Computed values

Calculations on AgV₄Se₈ in C2/m with r²SCAN yield a per-atom electron population of the occupied Ag(4d) states of 9.7, an occupied Ag 4d band centre relative to EF of -4.07 eV, a per-atom electron population of the occupied V(3d) states of 3.7, an occupied V 3d band centre relative to EF of -2.16 eV, a per-atom electron population of the occupied Se(4p) states of 4.5 and an occupied Se 4p band centre relative to EF of -3.07 eV.